DFT results

[AM05] SrMnO₃ (strontium manganite) (Pm3̄m) (remark: not the ground state; doubtful: it includes the strain energy of another functional's geometry): total-energy difference E − E_C2221 = 47.75 meV per atom
[DFT-PBE] alpha-cristobalite silica (P4₁2₁2): total-energy difference E − E_C2221 = -0.44 meV per atom
[DFT-PBEsol] Y₃TaO₇ (Cmcm): total-energy difference E − E_C2221 = 2.73 meV per atom
[PET-OMAD-S (machine-learned potential)] rutile SnO2 (P42/mnm): total-energy difference E − E_C2221 = -452.1 meV per atom
[DFT-PBE] tetragonal BTO (P4mm): total-energy difference E − E_C2221 = 0.46 meV per atom
[MACE-MPA-0 (machine-learned potential)] alpha-GaPO4 (P3121): total-energy difference E − E_C2221 = 8.68 meV per atom